cubic LaYCuZn (F-43m, no. 216)
functional: SOGGA
enthalpy of formation: -0.2 eV per atom

tetragonal Ir<sub>3</sub>Zn (P4/mmm, no. 123)
functional: SevenNet-l3i5 (machine-learned potential)
enthalpy of formation: 0.0 eV per atom

monoclinic LaY<sub>3</sub>Se<sub>8</sub> (Cm, no. 8)
functional: WC
remark: doubtful: it includes the strain energy of another functional's geometry
enthalpy of formation: -1.7 eV per atom

tetragonal ZrNiCuSi<sub>2</sub> (I-4m2, no. 119)
functional: AM05
enthalpy of formation: -0.8 eV per atom

Pt2CdGa (P4/mmm)
functional: WC
enthalpy of formation: -0.5 eV per atom

BaAuSi3 (I4mm)
functional: SevenNet-0 (machine-learned potential)
enthalpy of formation: -0.4 eV per atom

trigonal ordered Ge<sub>0.5</sub>SiSn<sub>0.5</sub>C (P3m1, no. 156)
functional: r2SCAN-L
enthalpy of formation: 0.5 eV per atom

tetragonal V<sub>4</sub>WC<sub>4</sub> (I4/m, no. 87)
functional: LDA
remark: doubtful: it includes the strain energy of another functional's geometry
enthalpy of formation: -0.5 eV per atom

orthorhombic ordered In<sub>0.8</sub>Al<sub>0.2</sub>P<sub>0.2</sub>As<sub>0.8</sub> (Imm2, no. 44)
functional: SOGGA11
enthalpy of formation: -0.3 eV per atom

tetragonal CuAgAl<sub>2</sub>Te<sub>4</sub> (I-4, no. 82)
functional: SCAN
remark: doubtful: it includes the strain energy of another functional's geometry
enthalpy of formation: -0.4 eV per atom

rhombohedral NaAsS<sub>2</sub> (R-3m, no. 166)
functional: vdW-DF-cx
enthalpy of formation: -0.7 eV per atom

trigonal SrAg<sub>2</sub>Se<sub>2</sub> (P-3m1, no. 164)
functional: LDA
enthalpy of formation: -0.9 eV per atom

trigonal TaWN (P31m, no. 157)
functional: r2SCAN-L
enthalpy of formation: -0.5 eV per atom

tetragonal MgScZnPt (P4mm, no. 99)
functional: rSCAN
enthalpy of formation: -0.7 eV per atom

Cu2CdO4 (I41/amd)
functional: r2SCAN+D4
enthalpy of formation: -0.8 eV per atom

monoclinic scandium arsenate (ScAsO<sub>4</sub>) (P2/c, no. 13)
functional: r²SCAN
enthalpy of formation: -2.4 eV per atom

hexagonal SrCaNI (P-6m2, no. 187)
functional: PET-OMat-S (machine-learned potential)
enthalpy of formation: -1.2 eV per atom

tetragonal barium thioaluminate (BaAl<sub>2</sub>S<sub>4</sub>) (I422, no. 97)
functional: LDA
enthalpy of formation: -1.6 eV per atom

HgPt3Al8 (Pm-3m)
functional: OFR2
enthalpy of formation: -0.7 eV per atom

tetragonal ordered NaIn<sub>0.5</sub>Ga<sub>0.5</sub>Te<sub>2</sub> (I-42m, no. 121)
functional: WC
enthalpy of formation: -0.5 eV per atom

Cu4SnP10 (R3m)
functional: GGA-PBEsol
enthalpy of formation: -0.2 eV per atom

tetragonal bismuth niobate (BiNbO<sub>4</sub>) (I4<sub>1</sub>/a, no. 88)
functional: r2SCAN+D3(BJ)-ATM
enthalpy of formation: -2.3 eV per atom

tetragonal MnNiCu<sub>2</sub> (I-4m2, no. 119)
functional: HSE06
enthalpy of formation: -0.1 eV per atom

trigonal Ge<sub>11</sub>C<sub>5</sub> (P3m1, no. 156)
functional: vdW-DF-cx
remark: doubtful: it includes the strain energy of another functional's geometry
enthalpy of formation: 1.0 eV per atom